We ran DFT-r2SCAN on MnCmOTe2 (C2/m) and found that its worst-axis ρ0λ is 69.5 ×10⁻¹⁶ Ω m² and its spin polarization P of the electric current is 71 %. We ran DFT-r2SCAN on Ba2AuGe (Cmcm) and found that its worst-axis ρ0λ is 341 ×10⁻¹⁶ Ω m². We ran DFT-r2SCAN on MgPd5Bi (P4/mmm) and found that its worst-axis ρ0λ is 16.9 ×10⁻¹⁶ Ω m². We ran DFT-r2SCAN on ZrTi2Pd4As4 (Pm) and found that its worst-axis ρ0λ is 148 ×10⁻¹⁶ Ω m². We ran DFT-r2SCAN on Hf2TiRu3 (P4/mmm) and found that its worst-axis ρ0λ is 21.5 ×10⁻¹⁶ Ω m². When LaCuGe (I41md) is calculated with DFT-r2SCAN, the worst-axis ρ0λ is 34.9 ×10⁻¹⁶ Ω m². When Fe3IrPt4 (Pmma) is calculated with DFT-r2SCAN, the worst-axis ρ0λ is 20.2 ×10⁻¹⁶ Ω m² and the spin polarization P of the electric current is 29 %. When Ag5Zn (P-62m) is calculated with DFT-r2SCAN, the worst-axis ρ0λ is 10.2 ×10⁻¹⁶ Ω m². When MgPd3 (P63/mmc) is calculated with DFT-r2SCAN, the worst-axis ρ0λ is 10.4 ×10⁻¹⁶ Ω m² and the spin polarization P of the electric current is 5 %. We ran DFT-r2SCAN on Ni4Se3S (Pmn21) and found that its worst-axis ρ0λ is 37.6 ×10⁻¹⁶ Ω m². We ran DFT-r2SCAN on Cr2MnSnN (P4/mmm) and found that its worst-axis ρ0λ is 28.0 ×10⁻¹⁶ Ω m². When GaBi (gallium bismide) (P4/nmm) is calculated with r2SCAN+rVV10, the worst-axis ρ0λ is 29.0 ×10⁻¹⁶ Ω m². When Mg2RhGe2 (C2/m) is calculated with DFT-r2SCAN, the worst-axis ρ0λ is 29.9 ×10⁻¹⁶ Ω m². When Sc2Zr2Zn (I4/mmm) is calculated with DFT-r2SCAN, the worst-axis ρ0λ is 37.5 ×10⁻¹⁶ Ω m². When Ca3Zn9Si2 (Immm) is calculated with DFT-r2SCAN, the worst-axis ρ0λ is 21.8 ×10⁻¹⁶ Ω m². We ran DFT-r2SCAN on Hf2B3 (Cmcm) and found that its worst-axis ρ0λ is 22.6 ×10⁻¹⁶ Ω m².